Calculated properties

pristine α-Al2O3(0001), Br atom (in Br3Si; bonded to Si, and to Al of the surface; one of 3 alike) of reacted SiBr4 (split into Br3Si (on Al and O) and Br (on Al)), coverage 0.73 per nm²
functional: PBEsol ΔSCF on r2SCAN+rVV10 geometries
remark: not checked against measurements; other products may be lower
Br 3d5/2 core-electron binding energy shift (ΔCEBE) relative to Br bound to Si in an isolated SiBr4 molecule: -1.34 eV

bare RuAl(110), Br atom (bonded to 2 Ru of the surface) of reacted SiBr4 (split into BrSi (on Ru), 2 × Br (on Al and Ru) and Br (on Ru)), coverage 1.00 per nm²
functional: r2SCAN ΔSCF on r2SCAN+rVV10 geometries
remark: not checked against measurements; other products may be lower
Br 3d5/2 core-electron binding energy shift (ΔCEBE) relative to Br bound to Si in an isolated SiBr4 molecule once the adsorbate-free substrate's work function is added: -2.91 eV
initial-state contribution to the Br 3d5/2 core-level shift relative to Br bonded to Si in gas-phase SiBr4, with the work function of the adsorbate-free surface added: 0.07 eV
Br 3d5/2 BE shift due to final-state effects, referenced to Br bound to Si in SiBr4 vapor (WF of the adsorbate-free surface added to the BE): -2.98 eV

bare, unpassivated (-111) surface of the monoclinic polymorph of HfO2, Br atom (bonded to Hf of the surface) of reacted HBr (split into Br (on Hf) and H (on O)), coverage 0.76 per nm²
functional: HSE06 ΔSCF on r2SCAN+rVV10 geometries
remark: not checked against measurements; other products may be lower
Br 3d5/2 core-electron binding energy shift (ΔCEBE) relative to Br bound to H in an isolated HBr molecule: -3.65 eV

amorphous Si3N4 with NH2 and NH surface densities of 4.3 and 4.3 nm⁻², respectively, Br atom (in Br3Hf; bonded to Hf; accepting an H bond from N; one of 2 alike) of reacted HfBr4 (split into Br3Hf (on N) and Br (on Si)), coverage 0.86 per nm²
functional: HSE06 ΔSCF on r2SCAN+rVV10 geometries
remark: not checked against measurements; one small patch, and a learned potential made the glass; the surface is metastable, as it has a lower form; other products may be lower
Br 3d5/2 core-electron binding energy shift (ΔCEBE) relative to Br bound to Hf in an isolated HfBr4 molecule: -2.84 eV

clean Ru(0001), Br atom (bonded to Hf, and to Ru of the surface; one of 2 alike) of intact adsorbed HfBr4, coverage 0.99 per nm²
functional: PBEsol ΔSCF on r2SCAN+rVV10 geometries
remark: not checked against measurements
Br 3d5/2 core-electron binding energy shift (ΔCEBE) relative to Br bound to Hf in an isolated HfBr4 molecule once the adsorbate-free substrate's work function is added: -1.73 eV

clean Cu(111), Br atom (in Br3Si; bonded to Si) of reacted SiBr4 (split into Br3Si (on Cu) and Br (on Cu)), coverage 1.14 per nm²
functional: r2SCAN ΔSCF on r2SCAN+rVV10 geometries
remark: not checked against measurements; other products may be lower
Br 3d5/2 core-electron binding energy shift (ΔCEBE) relative to Br bound to Si in an isolated SiBr4 molecule once the adsorbate-free substrate's work function is added: -2.55 eV
initial-state contribution to the Br 3d5/2 core-level shift relative to Br bonded to Si in gas-phase SiBr4, with the work function of the adsorbate-free surface added: -0.27 eV
Br 3d5/2 BE shift due to final-state effects, referenced to Br bound to Si in SiBr4 vapor (WF of the adsorbate-free surface added to the BE): -2.28 eV

amorphous SiO2 surface at a coverage of 4.1 Si-CH3 groups per nm², Br atom (bonded to Hf; one of 4 alike) of intact adsorbed HfBr4, coverage 0.69 per nm²
functional: PBEsol ΔSCF on r2SCAN+rVV10 geometries
remark: not checked against measurements; one small patch, and a learned potential made the glass
Br 3d5/2 core-electron binding energy shift (ΔCEBE) relative to Br bound to Hf in an isolated HfBr4 molecule: -2.74 eV

clean CoSi2(111) surface with Si–Co–Si trilayer termination, Br atom (bonded to Si and Co of the surface) of adsorbed atomic Br, coverage 0.91 per nm²
functional: r2SCAN ΔSCF on r2SCAN+rVV10 geometries
remark: not checked against measurements
Br 3d5/2 core-electron binding energy shift (ΔCEBE) relative to Br bound to H in an isolated HBr molecule once the adsorbate-free substrate's work function is added: -3.10 eV
initial-state contribution to the Br 3d5/2 core-level shift relative to Br bonded to H in gas-phase HBr, with the work function of the adsorbate-free surface added: 0.85 eV
Br 3d5/2 BE shift due to final-state effects, referenced to Br bound to H in HBr vapor (WF of the adsorbate-free surface added to the BE): -3.95 eV